Computed values

| Crystal | Symmetry | Functional | Mean distance from the Hg site to its 2 nearest neighbours [Å] |
|---|---|---|---|
| monoclinic C<sub>12</sub>H<sub>16</sub>HgN<sub>2</sub>S<sub>8</sub> | C2/m | rVV10 | 2.263 |